Task: estimate the r2SCAN+rVV10 result for NaCuTiS₃ (space group Cmcm, orthorhombic).
Answer: formation energy per atom -1.23 eV atom⁻¹

Q: What does r2SCAN give for Tl₅TaO₅ (space group Cmc2₁, orthorhombic)?
A: The average electron effective mass is 0.89 m_e.

Task: estimate the r2SCAN, from the Fermi surface result for UMoCo₂ (space group P222₁, orthorhombic).
Answer: mean plasma energy ħω_p 1.72 eV

Q: What does r2SCAN+rVV10 give for K₃SrPd (space group P3̄m1, trigonal)?
A: The formation energy per atom is -0.17 eV atom⁻¹.

Task: estimate the r2SCAN+rVV10 result for BaCuBi (space group P63/mmc).
Answer: calculated bandgap energy 0.00 eV

Task: estimate the r2SCAN result for Zr₂NH₃ (space group P3̄m1, trigonal).
Answer: D_calc 6.37 g/cm^3, energy relative to the most stable decomposition products 127 meV atom⁻¹ and density of states at the Fermi level 0.30 per eV per atom

Task: estimate the r2SCAN result for Ba₂Cd₂OS₃ (space group Pmc2₁, orthorhombic).
Answer: atomic volume 24.8 Å^3/atom

Task: estimate the HSE06 result for Li2SiO3 (space group Cmc21).
Answer: formation energy per atom -2.63 eV atom⁻¹
Experiment gives Li2SiO3 (Cmc21) a formation enthalpy of -1649.5 kJ/mol, or -2.8493 eV/atom (single crystal, 298.15 K).